crystal & symmetry & system & theory & remark & result \\
\hline
amorphous In-Ga-Zn oxide (In:Ga:Zn = 5:1:6) & - & O atom (bonded to 1 In and 2 Zn; 2.83 Å from the defect) at an O vacancy holding one H (charge -1; as H on metal; the missing O was bonded to 3 In and 1 Ga; nearest metals In at 2.2 Å, In at 2.6 Å, Ga at 2.7 Å, In at 2.8 Å and In at 3.3 Å) & HSE06 on r2SCAN geometries & such values missed their lab check; a learned potential made the glass; it may ionize in a larger cell; metals trap two of the electrons, and in HSE06 such forms are almost never as stable as charge +1 & C_Q (e²qQ/h) of ¹⁷O 4.35 MHz \\
amorphous HfO2 on amorphous Al2O3 & - & O atom (bonded to 1 Al at 1.74 Å and 2 Hf at 2.09 to 2.35 Å; 3.0 Å from the defect's centre; 0.2 Å into the amorphous HfO2 from the interface) at an O vacancy with added H (charge +1; 0.5 Å into the amorphous HfO2 from the interface) in a stack & r2SCAN ΔSCF on HSE06 geometries & atoms' shifts narrowly missed their lab check; one small model of the interface; includes a wider rearrangement of the stack; atoms move off their sites & ΔBE(O 1s) vs. the interior mean of defect-free amorphous HfO2 -0.10 eV \\
cadmium-doped ZnS, hexagonal BN-like polymorph with planarity enforced, 50% cation-site doping & - & zero stress, one Zn24Cd24S48 special quasirandom structure (SQS) & GGA-PBEsol & not checked against measurements & relative energy with respect to the wurtzite phase 257.5 meV per formula unit \\
Gd-doped polar orthorhombic HfO2 (Pca2₁) with Gd on 12.5% of cation sites and charge-compensating vacancies on 3.12% of O sites & - & lattice-matched to the polar phase's (001) plane under +2% biaxial strain, own minimum-energy orientation, cation disorder from a single Hf28Gd4O62 SQS & r2SCAN+rVV10 & - & mean Gd charge state from Bader partitioning, positive for electron loss 2.21 e; mean Hf charge state from Bader partitioning, positive for electron loss 2.72 e; mean O charge state from Bader partitioning, positive for electron loss -1.37 e \\
P-4m2 Si3Ge with 7.5×10²⁰ Mn atoms/cm³ occupying 6.25% of the Ge positions & - & ordered alloy, periodically repeated neutral dopants, lattice constants fixed at the undoped r2SCAN values, no SOC & LAK on r2SCAN geometries & not checked against measurements; the valence band edge is ill-defined & energy shift on doping of the lowest component of the split valence band maximum in the majority-spin channel -0.379 eV; spectral weight (SW) of the lowest-energy majority-spin level arising from VBM splitting 54 %; energy shift on doping of the second-lowest component of the split valence band maximum in the majority-spin channel 0.733 eV; spectral weight of the second-lowest-energy component of the split valence band maximum in the majority-spin channel 43 % \\
BH2 adsorbate on Ru(0001) predosed with 1.3 hfac per square nanometre & - & 1.59 nm² cell, hfac: hexafluoroacetylacetonate & r2SCAN+rVV10//rev-vdW-DF2 & the same calculation in rev-vdW-DF2 missed its lab check on clean surfaces & formation energy w.r.t. BH3(g) + H2(g) -2.61 eV \\
Ge(100)-(2×1) surface with all dimers doubly occupied by Cl (one per dimer atom) & - & recoil ejection of GeCl from the surface, GeCl fragment given one common velocity, bound to the surface by 3 Ge-Ge bonds with its Ge 2.03 Å lower than the top atom of the slab, 25° off the outward normal along a random unobstructed azimuth, 1.28 nm² lateral cell, 0 K & r2SCAN molecular dynamics & this method missed its lab check on differences between elements' cohesive energies; the threshold for a recoil of one of its atoms alone could be quite different & minimum recoil energy for the Ge to leave as GeCl2 6.06 eV \\
S diffusion along the Σ11 (113)[1-10] symmetric tilt grain boundary in fcc Ir & - & - & RPBE & the same calculation in r2SCAN missed its lab check & E(substitutional S) − E(most stable S state there) 0.00 eV; energy of the S_Ir–V_Ir pair relative to the most stable S state there 0.54 eV; ΔE of the S interstitial or interstitialcy vs. the most stable S configuration there 1.30 eV \\
zinc-blende Si0.5Ge0.5 & F-43m & Ni_Si defect, an ordered alloy, charge -2, spin 1, about C3v symmetry, nucleus: Si with 4 Ge at 2.38 to 2.41 Å, 4.02 Å from the atom with the most spin, mean of 3 alike & HSE06 & - & N↑ − N↓ in the atom's Voronoi cell 0.001 electrons; PAW-sphere s spin population of the atom -0.001 electrons; site-projected net spin of p character (PAW sphere) -0.002 electrons; d-orbital spin population in the atom's PAW sphere 0.001 electrons \\
an O vacancy near the interface of orthorhombic Hf0.5Zr0.5O2(100) on amorphous Al2O3 & - & 1.0 Å into the amorphous Al2O3 from interface 2, at a site bonded to 2 Al + 1 Zr, Fermi level at the VBM of orthorhombic Hf0.5Zr0.5O2, against O2 molecules & HISS & one site in one model; not checked against measurements & E_f (q = +1) 2.32 eV; E_f (q = 0) 6.82 eV \\
gaseous SO2Cl2 & - & name: sulfuryl chloride & G0W0@ωB97X-D3(BJ)//ωB97X-D3(BJ) & not checked against measurements & electron binding energy of occupied level 11, numbered downward from the highest with degenerate levels taken together 21.3 eV; electron binding energy of occupied level 12, numbered downward from the highest with degenerate levels taken together 27.2 eV; electron binding energy of occupied level 13, numbered downward from the highest with degenerate levels taken together 28.1 eV; electron binding energy of occupied level 14, numbered downward from the highest with degenerate levels taken together 32.8 eV; electron binding energy of occupied level 15, numbered downward from the highest with degenerate levels taken together 35.9 eV \\
gas-phase ion-pair formation e⁻ + TaCl(NMe2) → TaCl⁻ + NMe2⁺ (rearranged) + e⁻ & - & - & CCSD(T)//ωB97X-D3(BJ) & not checked against measurements; a ground state's spin is unsure & minimum energy thermochemically required for the reaction at 0 K 8.88 eV \\
Rh in place of one Pt atom 4.0 Å below the Si-terminated PtSi(011) surface & - & axes b < a < c & BEEF-vdW on rescaled rev-vdW-DF2 geometries & the same calculation in rev-vdW-DF2 missed its lab check on pure metals & formation energy of substitutional Rh on the Pt site (referenced to the elemental solids) -0.56 eV \\
amorphous Ga2O3 & - & O atom (bonded to 3 Ga; 2.66 Å from the defect) at interstitial H (charge -1; as a hydroxyl; nearest metals Ga at 2.3 Å, Ga at 2.5 Å, Ga at 2.7 Å, Ga at 2.8 Å and Ga at 3.0 Å) & HSE06 on r2SCAN geometries & such values missed their lab check; a learned potential made the glass; metals trap two of the electrons; includes a lasting rearrangement of the glass & C_Q (e²qQ/h) of ¹⁷O 5.68 MHz \\
α-Al2O3 & R-3c & Pt_i defect, charge -1, spin 1/2, about C1 symmetry, nucleus: Al with 4 O at 1.77 to 2.00 Å, 2.29 Å from the atom with the most spin & HSE06 & this charge is never the stable one & ²⁷Al CQ -11.7 MHz; asymmetry of the EFG tensor 0.52; N↑ − N↓ in the atom's Voronoi cell 0.049 electrons; PAW-sphere s spin population of the atom 0.013 electrons; site-projected net spin of p character (PAW sphere) 0.012 electrons; d-orbital spin population in the atom's PAW sphere 0.004 electrons \\
zinc-blende GaP & - & W_Ga defect, charge +1, spin 1, about Td symmetry, nucleus: Ga with 4 P at 2.36 to 2.37 Å, 7.71 Å from the atom with the most spin, mean of 12 alike & HSE06 & - & N↑ − N↓ in the atom's Voronoi cell 0.001 electrons; site-projected net spin of p character (PAW sphere) 0.001 electrons \\
alpha-quartz SiO2(0001) bearing 9.7 geminal silanol groups per square nanometer & - & surface O atom (bonded to H, and to S of the adsorbate; accepting an H bond from O, donating an H bond to O; 0.7 Å above the adsorbate-free surface's top heavy atom) beside reacted atomic S (turned into HOS (with OH from the slab, on Si)), 0.70 nm⁻² coverage & r2SCAN+rVV10 & other products may be lower & d(O–H) 0.98 Å; surface–adsorbate O–S bond length 1.68 Å; H-bond distance between its own H and the accepting O atom 1.75 Å; H···acceptor distance of the hydrogen bond accepted from O 1.71 Å \\
a-In–Ga–Zn–O with cation ratio In:Ga:Zn = 1:1:4 & - & O atom (neighbours Ga at 1.87 Å (which has 4 O), Zn at 2.00 Å (4 O), Zn at 2.07 Å (4 O), Zn at 2.15 Å (4 O); 3.15 Å from the defect) at an O vacancy (charge +2; the missing O was bonded to 1 In, 1 Ga and 2 Zn; nearest metals Zn at 2.6 Å, In at 2.6 Å, Ga at 2.7 Å, Zn at 2.8 Å and Ga at 3.2 Å) & r2SCAN with a full core hole & such values missed their lab check; a learned potential made the glass & O K-edge XANES onset shift (same atom, with defect minus without) 0.26 eV; shift in the center of gravity of the O K-edge absorption relative to the same atom without the defect -0.13 eV \\
Rh(hfac)(CO)2/N2H4 thermal ALD process for Rh on Rh(100) & - & doses: 10 Pa for 2 s then 100 Pa for 10 s, with 5 s purges, hfac: hexafluoroacetylacetonate & a mean-field microkinetic model on rev-vdW-DF2 (worse than guessing on published processes) & this model missed its lab check; the model has no sink for the precursor's carbon, so any that stays limits growth; no sign that the precursor is stable; rests on which adsorbates are assumed to crowd each other; the precursor may go on decomposing, so the real window may end far lower; the film may be impure & upper temperature limit of the ALD window (scanned from 50 to 400 °C) 400 °C \\
wurtzite BeO & - & C_O-Vac_O complex, in the energetically most favorable arrangement on its migration route & r²SCAN & a rival form or path lies close; not checked against measurements & P_min (q = -2, EF at VBM), lowest principal value of the elastic dipole tensor Pij (P > 0 for expansion) 1.1 eV; elastic dipole tensor, middle principal component, q = -2, EF at VBM, positive if the defect expands the lattice 14.2 eV; largest elastic dipole eigenvalue at charge -2, Fermi energy at the valence-band maximum (positive if the lattice expands) 16.9 eV \\
a-In–Ga–Zn–O with cation ratio In:Ga:Zn = 3:2:1 & - & In atom (with a share of the trapped electrons; neighbours O at 2.04, 2.08, 2.18 and 2.24 Å; H at 2.27 Å; nearest metal In at 2.97 Å; 2.27 Å from the defect) at an O vacancy holding one H (charge -1; as H on metal; the missing O was bonded to 1 In, 2 Ga and 1 Zn; nearest metals Ga at 1.8 Å, Ga at 2.2 Å, In at 2.5 Å, Ga at 3.0 Å and Zn at 3.2 Å) & r2SCAN ΔSCF & not checked against measurements; a learned potential made the glass; it may ionize in a larger cell; metals trap two of the electrons, and in HSE06 such forms are almost never as stable as charge +1; includes a lasting rearrangement of the glass; without the cell's charged background, about 0.2 eV higher per unit of positive charge & indium 3d core-level binding energy minus its mean value in the film without defects -0.13 eV \\
Ge-doped wurtzite Zn0.67Mg0.33O with Ge on 4.17% of cation sites and charge-compensating vacancies on 4.17% of cation sites & - & zero stress, one Zn28Mg16Ge2O48 special quasirandom structure (SQS) & r²SCAN & the same calculation in r2SCAN+rVV10 missed its lab check & high-frequency relative permittivity ε∞ perpendicular to c 3.55; ε∞ parallel to c 3.61 \\
shorted parallel-plate capacitor made of (0001)-oriented WZ Al0.67Sc0.33N and (111)-oriented, titanium-terminated TiN electrodes & - & d = 8 cation planes, chain-ordered alloy, rock-salt TiN strained to the film, ideal abrupt interfaces, one domain, Nb for the metal of the first electrode plane at the top interface, polarized toward the top interface & PBEsol on r2SCAN+rVV10 geometries & not checked against measurements; the electrode is strained by up to 5.6% & shift of the electron Schottky barrier at the upper interface relative to the unmodified interface -0.12 eV \\
gallium zinc oxide (amorphous, 5 Ga per 1 Zn) & - & Zn atom (bonded to 5 O; 2.81 Å from the defect) at an O vacancy holding two H (charge +2; as one H on metal and a hydroxyl; the missing O was bonded to 3 Ga; nearest metals Ga at 1.9 Å, Ga at 2.0 Å, Ga at 2.1 Å, Zn at 3.0 Å and Ga at 3.1 Å) & r²SCAN & not checked against measurements; a learned potential made the glass; without the cell's charged background, about 0.2 eV higher per unit of positive charge; with the core hole its sign may differ & initial-state Zn 1s core-level shift (CLS) from the mean Zn binding energy in the defect-free film 0.06 eV; initial-state Zn 1s core-level shift (CLS) from the same atom's binding energy in the pristine structure -0.21 eV \\
amorphous In-Ga-Zn oxide (In:Ga:Zn = 1:4:1) & - & Ga atom (with a share of the trapped electrons; neighbours O at 1.87, 1.89 and 2.09 Å; nearest metal Zn at 2.47 Å; 1.49 Å from the defect) at an O vacancy (charge 0; the missing O was bonded to 1 In, 2 Ga and 1 Zn; nearest metals Ga at 1.5 Å, Zn at 1.7 Å, Ga at 2.3 Å, In at 2.3 Å and Ga at 3.5 Å) & LAK on r2SCAN geometries & such values missed their lab check; a learned potential made the glass; the sign means little, as η is near 1 & quadrupole interaction constant C_Q of the ⁷¹Ga nucleus -27.5 MHz; asymmetry ηQ of the quadrupole coupling tensor 0.99 \\
fluorine-terminated m-ZrO2(-111) with a F surface density of 18.0 nm⁻² & - & ligand transfer F* + AlCl(CH3)2 → Cl* + AlF(CH3)2, which hands Cl to a top Zr atom (originally bonded to 5 F and 3 O; already with 1 Cl in place of as many F), 1.33 nm^2 surface supercell & r2SCAN+rVV10 & not checked against measurements; the starting surface has a lower form; the surface is metastable, as it has a lower form & relative energy of the most stable bound configuration found, referenced to the separated reactants -1.86 eV \\
initially clean NbN(100) with 7.7 nm⁻² of N replaced, each by 3 F & - & removal of one surface atom as NbF5(g), 0.78 nm^2 surface supercell & r2SCAN+rVV10 & not checked against measurements; a rebuilt layer, which a real surface needn't reach; an upper bound; r2SCAN+rVV10's magnetism here may be an artefact; the slab may be too thin & lowest-energy removal cost among the sites examined, any ligands taken off the surface 5.77 eV \\
O vacancy near the interface of a-Al2O3 on In2O3(001) in the bixbyite (Ia-3) structure & - & 0.0 Å into the a-Al2O3 from interface 2 & TASK & one site in one model; shallow levels aren't counted; the defect moves or rebonds away from this site; includes a wider rearrangement of the stack; a lower structure may be missing & q_stable (EF = E_VBM of bixbyite In2O3) 2 e; ground-state defect charge q for εF at the conduction-band minimum of In2O3 (bixbyite) 0.00 e \\
aqueous conversion of [Sc(C2HO4)(H2O)5]²⁺ (distorted pentagonal bipyramidal, singlet, ligand bound by 2 carboxyl O, protonated at carboxyl O) to [Sc(C2HO4)(H2O)7]²⁺ (dodecahedral, singlet, ligand bound by 1 carboxyl O, protonated at carboxyl O) & - & balanced by liquid water; ligand, in any protonation state: oxalate & LC-ωPBE-D3(BJ)/SMD//B3LYP-D4 with no outer waters & not checked against measurements & ΔG°(25 °C) 44.3 kJ mol⁻¹ \\
post-reactive complex for GaH2(C2H5) + AlH3 → GaH3 + AlH2(C2H5) (ligand exchange, gas phase) & - & spin singlet & PBE0-D3(BJ)//ωB97X-D3(BJ) & not checked against measurements & enthalpy change from the free reactants at 298 K -145.5 kJ mol⁻¹ \\
the aqueous cleavage of the Si-O bond of SiF3-OSiH3 (a cluster model of SiO2) by H3PO4 with H3O⁺ & - & 3 further explicit waters, etchant at 1 mol/L, its parts already together, associative path & r2SCAN-D4/SMD//B3LYP-D4 & this method missed its lab check; the change with temperature is unreliable; rough, as its top isn't a saddle & log10 k (Eyring, per bond, k in s⁻¹, 80 °C, 1 M preassociated etchant) 2.9; log10 k (Eyring, per bond, k in s⁻¹, 160 °C, 1 M preassociated etchant) 2.9 \\
transition state of the gas-phase ligand exchange MoCp2Cl2 + SiH3N(CH3)2 → Mo(N(CH3)2)Cp2Cl + SiH3Cl & - & singlet PES, step 1/2 & ωB97X-D3(BJ) & - & magnitude of the imaginary vibrational frequency 148 cm-1; Hirshfeld charge of the first reactant fragment 0.14 e \\